Calculated properties

ordered In0.5Al0.5N (No. 156)
functional: GW (G0W0@PBEsol)
theoretical band gap Eg: 1.9 eV
expt.: In0.5Al0.5N (alloy, wurtzite, P63mc): optical gap = 2.56 eV (film, sputtered on sapphire, degenerate n-type 10^20-10^21 cm-3, Burstein-Moss shifted)